DFT results

Task: estimate the HSE12 result for Ta2MnRu (No. 225).
Answer: density of states within about 0.2 eV of the Fermi level 0.305 states/eV per atom, mean Fermi velocity 6.061 10⁵ m/s, shear modulus (Hill average) 145.4 GPa, Young's modulus (Hill average) 370.2 GPa, elastic constant C11 493.0 GPa and elastic constant C12 161.7 GPa

Task: estimate the DFT (r2SCAN) result for PdSn (No. 194).
Answer: density of states within about 0.2 eV of the Fermi level 0.462 states/eV per atom, mean Fermi velocity 8.199 10⁵ m/s, Drude plasma energy (mean over directions) 7.329 eV, Drude plasma energy (in the basal plane) 7.896 eV, Drude plasma energy (along c) 6.037 eV and resistivity times mean free path, ρλ (mean over directions) 9.508 10⁻¹⁶ Ω m²

Task: estimate the r2SCAN+SOC result for Cd2AgZn (P4mm) (on the lattice of Au2AgZn).
Answer: density of states within about 0.2 eV of the Fermi level 0.216 states/eV per atom

Q: What does HSEsol give for HfAuCuZn (No. 216)?
A: The density of states within about 0.2 eV of the Fermi level is 0.260 states/eV per atom and the mean Fermi velocity is 6.958 10⁵ m/s.

Q: What does BEEF-vdW give for Ti3Ru (No. 71)?
A: The density of states within about 0.2 eV of the Fermi level is 1.151 states/eV per atom, the mean Fermi velocity is 2.625 10⁵ m/s, the Drude plasma energy (mean over directions) is 4.236 eV and the resistivity times mean free path, ρλ (mean over directions) is 8.989 10⁻¹⁶ Ω m².

Task: estimate the optB88-vdW result for Ti3Ru2Ir (No. 123).
Answer: density of states within about 0.2 eV of the Fermi level 0.666 states/eV per atom

Q: What does hybrid DFT (HSE06) give for Nb3Mo3AgAl (Pmm2)?
A: The density of states within about 0.2 eV of the Fermi level is 0.823 states/eV per atom.

Q: What does DFT (LDA) give for TaIr (P4/mmm)?
A: The density of states within about 0.2 eV of the Fermi level is 0.710 states/eV per atom and the mean Fermi velocity is 6.614 10⁵ m/s.

Q: What does MS0 give for half-Heusler MgAuSn?
A: The density of states within about 0.2 eV of the Fermi level is 0.334 states/eV per atom and the mean Fermi velocity is 10.35 10⁵ m/s.

Q: What does hybrid DFT (HSE06) give for Hf2Nb2CN (Cmmm)?
A: The density of states within about 0.2 eV of the Fermi level is 0.385 states/eV per atom.

Task: estimate the DFT (LDA) result for NiAu2Zn (No. 119).
Answer: density of states within about 0.2 eV of the Fermi level 0.372 states/eV per atom and mean Fermi velocity 7.167 10⁵ m/s

Task: estimate the DFT (r2SCAN) result for Al5Y (No. 123) (remark: doubtful).
Answer: density of states within about 0.2 eV of the Fermi level 0.415 states/eV per atom

Task: estimate the r2SCAN-L result for YNi3Si2 (No. 65).
Answer: density of states within about 0.2 eV of the Fermi level 0.598 states/eV per atom

Q: What does DFT (LDA) give for VW2NbSi4 (Pmm2)?
A: The density of states within about 0.2 eV of the Fermi level is 0.564 states/eV per atom.

Q: What does r2SCAN+rVV10 give for Pb2HgSnSe4 (No. 10)?
A: The density of states within about 0.2 eV of the Fermi level is 0.116 states/eV per atom.

Task: estimate the vdW-DF result for LaAuSn (P63mc) (+2% biaxial strain in the (0001) plane) (remark: doubtful: the average over energy may be far from the value at the Fermi level itself, and can even change the other way).
Answer: density of states within about 0.2 eV of the Fermi level 0.246 states/eV per atom

Q: What does HSE12 give for 1T-NbTe2 (uniaxial strain ε = +2.25% along [11-20])?
A: The density of states within about 0.2 eV of the Fermi level is 0.503 states/eV per atom and the mean Fermi velocity is 5.722 10⁵ m/s.

Q: What does WC give for In3NAs2 (No. 156) (uniaxial strain ε = -3% along [0001])?
A: The density of states within about 0.2 eV of the Fermi level is 0.118 states/eV per atom.

Q: What does DFT (PBEsol) give for ScZrRuIr (No. 216)?
A: The density of states within about 0.2 eV of the Fermi level is 0.255 states/eV per atom, the shear modulus (Hill average) is 85.41 GPa, the Young's modulus (Hill average) is 223.0 GPa, the elastic constant C11 is 314.8 GPa, the elastic constant C12 is 129.5 GPa and the elastic constant C44 is 80.89 GPa.

Task: estimate the optB86b-vdW result for Ti4Zn (No. 139) ((100) in-plane biaxial strain of +2.4%).
Answer: density of states within about 0.2 eV of the Fermi level 1.308 states/eV per atom

Task: estimate the DFT (PBEsol) result for Mo3B4 (No. 71) (cell parameters taken from Ta3B4).
Answer: density of states within about 0.2 eV of the Fermi level 0.505 states/eV per atom

Q: What does r2SCAN+D3(BJ) give for VSn2S3Se3 (No. 146) ((0001) in-plane biaxial strain of -1.2%)?
A: The density of states within about 0.2 eV of the Fermi level is 0.281 states/eV per atom, the energy relative to the unstrained cell is 3.155 meV/atom and the mean in-plane stress, positive in tension is -1.859 GPa.

Q: What does DFT (LDA) give for Sr2Ir2AlSi (P4mm) (-4.5% biaxial strain in the (001) plane, other dimensions held)?
A: The density of states within about 0.2 eV of the Fermi level is 0.596 states/eV per atom, the energy relative to the unstrained cell is 67.66 meV/atom and the mean in-plane stress, positive in tension is -11.38 GPa.

Q: What does optB86b-vdW give for HfPd (No. 11)?
A: The density of states within about 0.2 eV of the Fermi level is 0.656 states/eV per atom and the mean Fermi velocity is 3.003 10⁵ m/s.

Q: What does SCAN give for MgHf3O4 (No. 221)?
A: The density of states within about 0.2 eV of the Fermi level is 0.516 states/eV per atom.

Q: What does hybrid DFT (HSE06) give for GaAl2Sb3 (No. 71)?
A: The density of states within about 0.2 eV of the Fermi level is 0.324 states/eV per atom.

Q: What does DFT (LDA) give for Ta2NbIr (P42/mmc)?
A: The density of states within about 0.2 eV of the Fermi level is 0.536 states/eV per atom.

Task: estimate the hybrid DFT (HSE06) result for AgAu5Cd2 (No. 139).
Answer: density of states within about 0.2 eV of the Fermi level 0.236 states/eV per atom

Q: What does HSE03 give for TiCuAl6 (Fm-3m)?
A: The density of states within about 0.2 eV of the Fermi level is 0.266 states/eV per atom, the shear modulus (Hill average) is 61.50 GPa, the Young's modulus (Hill average) is 154.5 GPa, the elastic constant C11 is 168.2 GPa, the elastic constant C12 is 74.15 GPa and the elastic constant C44 is 73.60 GPa.

Task: estimate the DFT (PBEsol) result for Ti2LiAl3 (No. 65).
Answer: density of states within about 0.2 eV of the Fermi level 0.510 states/eV per atom, shear modulus (Hill average) 63.52 GPa, Young's modulus (Hill average) 155.2 GPa, Drude plasma energy (mean over directions) 3.641 eV, resistivity times mean free path, ρλ (mean over directions) 15.88 10⁻¹⁶ Ω m² and Poisson's ratio (Hill average) 0.222

Task: estimate the DFT (LDA) result for Sc2ZnAl (No. 123) ((110) in-plane biaxial strain of +3%).
Answer: density of states within about 0.2 eV of the Fermi level 0.702 states/eV per atom and mean Fermi velocity 3.280 10⁵ m/s

Q: What does r2SCAN+D3(BJ) give for YbOCl (No. 166) (2 GPa)?
A: The density of states within about 0.2 eV of the Fermi level is 3.187 states/eV per atom.